Simulation summary

compound  space group  system  functional  remark  result
orthorhombic Ag<sub>8</sub>CuNi  Cmmm  +3% equibiaxial strain in (001)  PET-OMAD-S (machine-learned potential)  -  lowest optical phonon at the zone centre (negative if imaginary) 56.59 cm⁻¹
monoclinic BaSr<sub>5</sub>SO<sub>3</sub>Te<sub>2</sub>  Cm  -  GGA-PBEsol  without LO-TO splitting  top optical phonon 357 cm-1
trigonal Ta<sub>2</sub>CO  P3m1  -  r²SCAN+D3(BJ)  -  density of states within about 0.2 eV of the Fermi level 0.139 states/eV per atom; Drude plasma energy (mean over directions) 2.294 eV; Drude plasma energy (in the basal plane) 2.605 eV; Drude plasma energy (along c) 1.489 eV; resistivity times mean free path, ρλ (mean over directions) 49.14 10⁻¹⁶ Ω m²; resistivity times mean free path, ρλ (in the basal plane) 38.84 10⁻¹⁶ Ω m²
tetragonal InBSb<sub>2</sub>  P-4m2  -  PET-OMat-S (machine-learned potential)  without LO-TO splitting  top optical phonon 483 cm-1
rhombohedral Sr<sub>2</sub>Pd<sub>3</sub>Ge  R-3m  -  r²SCAN  -  bulk modulus 84 GPa
triclinic Mn<sub>3</sub>HgTe<sub>4</sub>  P1  -  HSE12s  -  net moment 0.0 μB/atom
LaCuAlGa2  Fmm2  -  GGA-PBEsol  -  lattice constant a 6.045 Å; lattice constant b 6.043 Å; lattice constant c 10.28 Å; density 6.527 g/cm³; mean distance to the nearest neighbour 2.572 Å; mean distance from Ga to its 4 nearest neighbours 2.546 Å
tetragonal Ba<sub>2</sub>CaAu  P4/mmm  same cell size and shape as Ba<sub>2</sub>SrAu  AM05  -  density of states within about 0.2 eV of the Fermi level 1.110 states/eV per atom; mean Fermi velocity 3.114 10⁵ m/s
W3Ge  P4/mmm  -  HISS  -  calculated band gap 0.0 eV
NaCuC2  P4/mmm  -  HSE  -  calculated smallest direct gap 2.357 eV
orthorhombic Ti<sub>6</sub>Cd<sub>2</sub>Cu  Fmmm  +0.75% axial strain in the [010] direction  GGA-PBEsol  without LO-TO splitting  top optical phonon 280 cm-1
orthorhombic La<sub>3</sub>P<sub>2</sub>Se  Immm  same cell size and shape as La<sub>3</sub>P<sub>2</sub>S  r²SCAN  without LO-TO splitting  top optical phonon 267 cm-1
monoclinic gallium niobate  C2/m  -0.75% equibiaxial strain in (001)  r²SCAN  -  lowest optical phonon at the zone centre (negative if imaginary) 114.5 cm⁻¹; mean electronic relative permittivity 4.200; long-wavelength refractive index (mean over directions) 2.049
rhombohedral ZnCd<sub>3</sub>O<sub>8</sub>  R-3  -  r²SCAN  -  energy of formation -0.7 eV/atom
monoclinic AgCuIn<sub>2</sub>Se<sub>2</sub>Te<sub>2</sub>  C2  -  r²SCAN0  -  volume 29 Å³/atom
Sc2MgSi2  P4/mbm  -  SG4  doubtful  density of states within about 0.2 eV of the Fermi level 0.386 states/eV per atom
monoclinic Th<sub>3</sub>Te<sub>3</sub>H<sub>3</sub>IBr<sub>2</sub>  Cm  same cell size and shape as Th<sub>3</sub>Se<sub>3</sub>H<sub>3</sub>IBr<sub>2</sub>  rVV10  without LO-TO splitting  top optical phonon 1068 cm-1
orthorhombic Er<sub>2</sub>Ni<sub>2</sub>Al  Immm  -  HISS  -  density of states within about 0.2 eV of the Fermi level 0.428 states/eV per atom; spin polarisation near the Fermi level -1.46 %; largest spin moment on one atom 3.024 μB
tetragonal NaLiCdTiO<sub>4</sub>  I-4  -1.5% equibiaxial strain in (001)  r²SCAN+D3(BJ)  -  calculated smallest direct gap 4.132 eV
tetragonal PdAuIn<sub>4</sub>  P4/mmm  -  HSE  without LO-TO splitting  top optical phonon 160 cm-1
Ba3As2  P-3m1  -  LDA  -  energy of formation -1.1 eV/atom
Cd2Mg3ZnS6  Cm  -  r²SCAN+D4  -  hole mass (harmonic mean over directions) 0.622 m_e
MgZn3Te4  P3m1  -  PET-OMat-S (machine-learned potential)  -  volume 31 Å³/atom
SrZnGeS4  I-4  -  GGA-PBEsol  -  energy of formation -1.0 eV/atom